First-principles data

At the r²SCAN level, Co4ZnGe6 [I-42m] shows a colour CIELAB (L*) of 74, a colour CIELAB (a*) of -1, a colour CIELAB (b*) of -1 and a colour CIELAB (C*) of 2.
According to r²SCAN, ScPd5Au2 [Pbam] has a colour CIELAB (L*) of 80, a colour CIELAB (a*) of 3, a colour CIELAB (b*) of 2 and a colour CIELAB (C*) of 3.
At the r2SCAN+rVV10 level, TiAu3Te4 [P-43m, #215] shows a colour CIELAB (L*) of 68, a colour CIELAB (a*) of 6, a colour CIELAB (b*) of 15 and a colour CIELAB (C*) of 17.
According to r²SCAN, In4Ag4Sr [I4/m, #87] has a colour CIELAB (L*) of 89, a colour CIELAB (a*) of -2, a colour CIELAB (b*) of -1 and a colour CIELAB (C*) of 2.